Computed values

crystal, space group, functional, result
ErSCl, Pmmn, r2SCAN+rVV10 shifted to the HSE06 gap, RI (long-wavelength limit) 2.09; high-frequency dielectric constant 4.35; index of refraction n for 589 nm light 2.16; long-wavelength refractive-index anisotropy 0.171; birefringence at a wavelength of 589 nm 0.214; Abbe number (νd) 20
ScZr2In, No. 139, DFT-r2SCAN, maximum local spin magnetic moment μ_spin within a sphere 0.26 μB